Calculated properties

CaF2-type CoSi2(111), t_film = 12.3 Å by DFT (LDA) (remark: doubtful: it includes the strain energy of another functional's geometry) → γ_surf 1.77 J/m2